Computed values

[r²SCAN + spin-orbit coupling] cadmium(II) oxide (space group #225), hole carriers (remark: The undoped crystal's own electrons and holes change the coefficient by 10 μV/K or more up to 10¹⁹ per cm³ at 300 K, up to 10²⁰ at 600 K and up to 10²¹ at 900 K, and the second set's often at heavier doping and lower temperature too. Those values, of which some even have their sign reversed, hang on the gap, and on giving electrons and holes the same relaxation time. r2SCAN usually makes a gap too narrow. HSE06 gives these bands a gap of 0.88 eV): maximum PF/τ at 300 K = 100 ×10¹⁰ W/(m K² s), maximum PF/τ at 600 K = 190 ×10¹⁰ W/(m K² s), maximum PF/τ at 900 K = 230 ×10¹⁰ W/(m K² s)
[r²SCAN+U] FMnO (space group #92), at a temperature of 300 K: lattice thermal conductivity along the a axis within a single 100 nm grain = 7.6 W/mK, b-axis lattice thermal conductivity of a single 100 nm grain = 7.6 W/mK, lattice thermal conductivity along the c axis within a single 100 nm grain = 11 W/mK
[r²SCAN + spin-orbit coupling] La₂S₂Te (space group #164), hole carriers: absolute Seebeck coefficient S(T = 900 K) at doping level N = 1e+18 cm⁻³ = 708 μV K⁻¹, absolute Seebeck coefficient S(T = 900 K) at doping level N = 1e+19 cm⁻³ = 511 μV K⁻¹, absolute Seebeck coefficient S(T = 900 K) at doping level N = 1e+20 cm⁻³ = 320 μV K⁻¹, absolute Seebeck coefficient S(T = 900 K) at doping level N = 1e+21 cm⁻³ = 157 μV K⁻¹
[DFT (r2SCAN)] As₂BaMg₂O₈ (space group #148), at a temperature of 300 K: cubic anharmonic force as a percentage of the harmonic force at classical thermal displacements = 15, 4ph percentage of the scattering rate of heat-carrying modes = 9, percent of lattice heat conduction due to interband phonon tunneling = 10
[DFT (r2SCAN)] HfLaO₆Sb (space group #163), at a temperature of 600 K: cubic anharmonic force as a percentage of the harmonic force at classical thermal displacements = 20, 4ph percentage of the scattering rate of heat-carrying modes = 8, percent of lattice heat conduction due to interband phonon tunneling = 14
[HSE06 + spin-orbit coupling] AlMgY (space group #189), hole carriers: maximum PF/τ at 300 K = 0.58 ×10¹⁰ W/(m K² s), maximum PF/τ at 600 K = 2.6 ×10¹⁰ W/(m K² s), maximum PF/τ at 900 K = 4.0 ×10¹⁰ W/(m K² s)
[r²SCAN+rVV10] MgSn2Se4 (space group C2/m), at 300 K: upper cut-off frequency enclosing 50% of the integrated spectral thermal conductivity κ(ω) = 31 1/cm, upper cut-off frequency enclosing 90% of the integrated spectral thermal conductivity κ(ω) = 103 1/cm
[DFT (r2SCAN)] Fe₂MnSn₃ (space group #65): one-dimensional rms displacement of Mn atoms at 298 K = 0.075 Å, one-dimensional rms displacement of Fe atoms at 298 K = 0.075 Å, one-dimensional rms displacement of Sn atoms at 298 K = 0.086 Å